Formula	Space group	Theory	Result
Sr3Ag2Zn2	C2/m	r²SCAN	average volume per atom 29.3 Å³/atom
Li4MnPdO6	C2	r2SCAN+U	NV (300 K) 1.2e+20 cm^-3; spacing between the uppermost valence band and the next one of like spin 0.23 eV; magnitude of the VBM offset between spin channels 0.04 eV
rhombohedral ZnCoTiP3O12	R3c, #161	r2SCAN+U	C11 255 GPa; C12 119 GPa; C13 93.0 GPa; C33 213 GPa; C44 35.0 GPa; C14 -3.8 GPa
tetragonal MnCoTe2	P-4m2, #115	r2SCAN + SOC	magnetocrystalline anisotropy coefficient 5.17 MJ/m³; magneto-crystalline anisotropy energy E_MCA 1.6 meV per magnetic atom